When a two-dimensional crystal of tungsten disulphide (WS2) (parallel-stacked bilayer, S on top of W) is calculated with PBE+D3(BJ), the binding energy per unit area between the two layers is 0.526 J/m2. When Fe2CoRhN in P4/mmm (1 + 1 superlattice) is calculated with r2SCAN, the density of electronic states g(E) within roughly 0.4 eV on either side of the Fermi level is 0.732 states/eV per atom, the spin polarization ratio near the Fermi energy is -55.53 % and the highest spin moment of any atom is 2.912 μB. We ran PBEsol on cubic CoRhMn2 in #225 and found that its theoretical band gap Eg is 0.00 eV. When orthorhombic AlGa2As2Sb in #44 is calculated with LDA (remark: doubtful: it includes the strain energy of another functional's geometry), the enthalpy of formation is -0.25 eV atom⁻¹. We ran PBEsol on InGaNAs in Pmm2 and found that its volume is 18.6 Å^3/atom. When a sheet of InSbSeTe2 is calculated with LDA, the theoretical minimum direct band gap is 0.545 eV. When MnNF in Cmmm is calculated with PBEsol, the density of electronic states g(E) within roughly 0.4 eV on either side of the Fermi level is 0.479 states/eV per atom, the spin polarization ratio near the Fermi energy is 20.63 % and the highest spin moment of any atom is 2.786 μB. We ran PBE0@PBE on a sheet of InS (two layers, parallel, S over S) and found that its valence band maximum below the vacuum level is 7.04 eV. When trigonal WZrN2 in #164 (SL with (m, n) = (1, 1)) is calculated with r2SCAN, the density of electronic states g(E) within roughly 0.4 eV on either side of the Fermi level is 0.310 states/eV per atom. We ran PBEsol on HfSnGeSiO8 in P2 (2 + 2 superlattice) (remark: doubtful) and found that its direction-averaged hole mass mh (harmonic mean) is 2.829 m₀. When a sheet of Bi2Te3 is calculated with RPBE+D3, the electron affinity (EA) is 3.57 eV. We ran r2SCAN+D3(BJ) on a two-dimensional crystal of gallium antimonide (GaSb) and found that its work function φ is 4.44 eV.